Simulation summary

Within HSE06 ΔSCF on r2SCAN+rVV10 geometries, a C atom (bonded to 3 H and C) of intact adsorbed BuOH on dried a-SiO2 with strained, exposed Si atoms and 1.4 free OH groups per nm² (adsorbate coverage of 0.69 per nm²) (remark: its lab check passed, but had no case like this; one small patch, and a learned potential made the glass; the surface is metastable, as it has a lower form) is found to have a C 1s core-level binding energy (CLBE, from the surface's pre-adsorption vacuum level, aligned to one measured peak) of 290.56 eV.